First-principles data

| crystal | symmetry | system | functional | remark | result |
|---|---|---|---|---|---|
| diamond cubic Si | Fd-3m | In on Si's site next to Pt on Si's site, net spin 1 μB at charge 0 and 0 μB at charge -1 | HSE06 | - | (-/0) thermodynamic transition level above the valence band edge 0.69 eV; (-/0) thermodynamic transition level below the conduction band edge 0.45 eV |
| monoclinic HfO$_2$ | - | complex of fluorine on the oxygen site and lanthanum on the hafnium site, charge +1, spin 1/2, on the O site with 3 Hf at a mean 2.08 Å, about C1 symmetry, nucleus: Hf with 7 O at 2.02 to 2.46 Å, 2.04 Å from the atom with the most spin | HSE06 | the isotropic part lacks core polarization | isotropic component of the ¹⁷⁷Hf hyperfine tensor -23.0 MHz; axial part (A∥ − A$_{iso}$)/2 of the ¹⁷⁷Hf hyperfine tensor -1.01 MHz |
| α-cristobalite SiO$_2$(101) surface with 4.9 single silanol groups per nm² | - | band of the antisymmetric C-H stretch of CH2 bonded to C and O (3 modes per cell) at the reacting site after the step O-H* + Hf(OEt)4 → O-Hf(OEt)3* + EtOH, supercell cross-section 1.6 nm² | PBEsol | not checked against measurements; the product may have lower forms | IR band intensity per simulation cell (electric field along the surface normal) 3.9 km/mol |
| reaction Ir(EtCp)(cod)* → Ir(cyclo[C(CHCH3)CHCHCHCH])(cod)* + H* on Ir(211) precovered with 5.5 H per nm² | - | 1.82 nm² cell, cod: 1,5-cyclooctadiene | optB88-vdW//rev-vdW-DF2 | the same calculation in rev-vdW-DF2 missed its lab check on clean surfaces' barriers; any barrier to entering the layer is left out | apparent activation barrier, referenced to the gas-phase reactant -1.97 eV |
| GaAlAs2 (P-4m2) with Se on 6.25% of the As sites (1.4×10²¹ cm⁻³) | - | ordered alloy, periodic array of neutral dopants, at the undoped r2SCAN lattice, no spin-orbit coupling | TASK on r²SCAN geometries | the same calculation in HSE06 missed its lab check; the sampled k-points may miss some valleys | Fermi energy referenced to the VBM 2.559 eV; electron optical effective mass 0.389 m₀; unscreened Drude plasma energy 2.20 eV |
| RuTi | Pm-3m | C migration by the interstitial mechanism, under 1 bar each of CH4 and H2, as if the solution stayed dilute and no compound formed | r²SCAN+rVV10 + harmonic transition-state theory on rescaled r²SCAN geometries and vibrations | not checked against measurements | log10 permeability in atoms/(m·s) at 100 °C -28.4; log10 permeability in atoms/(m·s) at 400 °C -3.3; log10 permeability in atoms/(m·s) at 800 °C 8.5 |
| W on Ga's site with added H near the interface of amorphous Al2O3 on β-Ga2O3(-201) | - | 2.3 Å into the β-Ga2O3 from interface 1 | HSE06 | one site in one model; the passivant doesn't stay bonded at the defect; its depth differs with its charge; not checked against measurements | passivation reaction energy (negative if exothermic) exchanging atoms with H2 molecules (Fermi level at mid-gap of β-Ga2O3) -0.92 eV |
| zircon-type HfSiO$_4$ | - | complex of titanium on the hafnium site and a vacant hafnium site, charge -1, spin 1/2, about C1 symmetry, nucleus: Si with 4 O at 1.61 to 1.69 Å, 1.69 Å from the atom with the most spin | DD-PBE0 on HSE06 geometries | this charge is never the stable one; the isotropic part lacks core polarization | Fermi-contact hyperfine coupling a for silicon-29 32.9 MHz; anisotropic part b of the silicon-29 hyperfine interaction (where A∥ = a + 2b) -1.06 MHz |